Calculated properties

MgAl2O4 spinel (Fd-3m), Hf on Al's site, with the pure elements as reservoirs
functional: rev-vdW-DF2 with HSE06 band edges
remark: not checked against measurements
energy of defect formation with the Fermi level at the gap centre: 0.28 eV
preferred defect charge q with the electron chemical potential at mid-gap: 1 e

Ni(dmap)2 adsorbed on Ni(111), dmap: 1-dimethylamino-2-propoxide
functional: rev-vdW-DF2
shortest adsorbate-surface Ni-Ni bond length: 2.47 Å
shortest O–Ni bond length between adsorbate and surface: 1.97 Å
longest C-C bond length in the adsorbate: 1.53 Å
d(Ni–O) in the adsorbate: 1.89 Å
d(C–O) in the adsorbate: 1.44 Å
d(Ni–N) in the adsorbate: 2.30 Å

Mo (No. 229), self-supporting film (orientation (100), thickness 1.1 nm), 7 atomic layers thick, top surface covered by an ordered chlorine overlayer at 10.1 atoms nm⁻², T = 300 K, current ∥ [011]
functional: r²SCAN
remark: not checked against measurements; its moments are unsure; the adsorbed atoms are so close that they probably repel and overlap; a lower magnetic state may have been missed
width-normalised Sharvin conductance GSh/W: 11.6 G₀/nm
ballistic electrical conductance divided by cross-section area: 0.814 ×10¹⁵ S/m²
per-area ballistic conductance ratio (G/A)/(G/A)_bulk: 0.708
conductivity normalised by its bulk value at the same constant τ: 0.342

a-InGaZnO4, Zn atom (bonded to 4 O; 3.30 Å from the defect) at an O vacancy holding one H (charge -1; as H on metal; the missing O was bonded to 1 In and 2 Zn; nearest metals Zn at 1.9 Å, In at 2.2 Å, Zn at 2.4 Å, Ga at 3.0 Å and Zn at 3.5 Å)
functional: LAK on r²SCAN geometries
remark: such values missed their lab check; a learned potential made the glass; metals trap two of the electrons, and in HSE06 such forms are almost never as stable as charge +1
⁶⁷Zn NMR quadrupolar coupling parameter C_Q: -15.2 MHz